Q: What does optB86b-vdW give for NiCo2PdGe2(11-20) surface (P3m1, No. 156) (8.0 Å thick layer)?
A: The mean density of states in a window of roughly ±0.2 eV centred on E_F is 0.891 states/eV per atom, the spin polarisation of the electronic states near the Fermi level is -31.95 % and the largest local spin magnetic moment μ_spin is 1.091 μ_B.